DFT results

* Au-Cu compound Au2Cu5 (space group #12), (100) surface plane, 8.7 Å thick film: PBE density of states within about 0.2 eV of the Fermi level 0.278 states/eV per atom
* CuPt-ordered GaInSb2, (11-20) surface plane, 6.7 Å thick film: LDA (remark: doubtful) density of states within about 0.2 eV of the Fermi level 0.073 states/eV per atom
* α-Bi, (0001) surface plane, 11.6 Å thick film: PBEsol density of states within about 0.2 eV of the Fermi level 0.164 states/eV per atom
* delta′-NbN, (10-10) surface plane, 10.3 Å thick film: PBE density of states within about 0.2 eV of the Fermi level 0.500 states/eV per atom
* B20 PtAl (space group P213), (001) surface, 4.9 Å film: PBE density of states within about 0.2 eV of the Fermi level 0.397 states/eV per atom
* MoC, (11-20) film, about 7 Å thick: LDA density of states within about 0.2 eV of the Fermi level 0.461 states/eV per atom
* Fe3Co2 (space group R-3m), (0001) surface, 12.3 Å film: PBE density of states within about 0.2 eV of the Fermi level 0.813 states/eV per atom, spin polarisation near the Fermi level -65.74 %, largest spin moment on one atom 2.629 μB
* AlB2-type CrB2, (11-20) surface plane, 4.4 Å thick film: r2SCAN density of states within about 0.2 eV of the Fermi level 0.326 states/eV per atom, spin polarisation near the Fermi level -11.98 %, largest spin moment on one atom 1.206 μB
* Nb2C (niobium carbide), film, in (10-10) orientation,, thickness t ≈ 8 Å: PBE density of states within about 0.2 eV of the Fermi level 0.879 states/eV per atom
* MnRuP2 (manganese ruthenium phosphide) (space group #11): PBEsol density of states within about 0.2 eV of the Fermi level 0.573 states/eV per atom
* HfMoN2 (space group P-6m2), (11-20) surface, 8.8 Å film: r2SCAN density of states within about 0.2 eV of the Fermi level 0.446 states/eV per atom
* GaInAsSb (space group #160): LDA density of states within about 0.2 eV of the Fermi level 0.119 states/eV per atom
* Co-Au-In-Al compound CoAuIn2Al2 (space group #166), (11-20) surface plane, 6.3 Å thick film: r2SCAN density of states within about 0.2 eV of the Fermi level 0.545 states/eV per atom
* NbMoN2 (niobium molybdenum nitride) (space group #187), (11-20) surface plane, 5.8 Å thick film: r2SCAN density of states within about 0.2 eV of the Fermi level 0.515 states/eV per atom
* AlB2-type ScB2 (space group P6/mmm), (11-20) surface, 4.7 Å film: LDA density of states within about 0.2 eV of the Fermi level 0.685 states/eV per atom
* Mg-Zn-In compound Mg3ZnIn2 (space group #189), (010) surface plane, 14.9 Å thick film: r2SCAN density of states within about 0.2 eV of the Fermi level 0.350 states/eV per atom
* Ca-Mn-Bi compound CaMnBi2 (space group #129), (100) surface plane, 4.5 Å thick film: r2SCAN (remark: not the ground state) density of states within about 0.2 eV of the Fermi level 0.498 states/eV per atom, largest spin moment on one atom 3.954 μB
* Ta2N (tantalum nitride) (space group #164), (10-10) surface plane, 13.4 Å thick film: LDA density of states within about 0.2 eV of the Fermi level 0.574 states/eV per atom
* FeB-type HfSi (space group Pnma), (100) surface, 13.6 Å film: r2SCAN density of states within about 0.2 eV of the Fermi level 0.437 states/eV per atom
* TiTaCAl (space group R3m), (11-20) surface, 7.7 Å film: PBE density of states within about 0.2 eV of the Fermi level 0.613 states/eV per atom
* VMo3 (space group Cmmm): PBE density of states within about 0.2 eV of the Fermi level 0.542 states/eV per atom, mean Fermi velocity 6.200 10⁵ m/s
* TiZrSiGe (space group #11), (010) surface plane, 7.4 Å thick film: PBE density of states within about 0.2 eV of the Fermi level 0.634 states/eV per atom
* rock-salt ScBi (space group Fm-3m), (110) surface, 10.5 Å film: PBEsol density of states within about 0.2 eV of the Fermi level 0.397 states/eV per atom
* CoNiSi2 (cobalt nickel silicide) (space group #26), (010) surface plane, 17.5 Å thick film: LDA density of states within about 0.2 eV of the Fermi level 0.436 states/eV per atom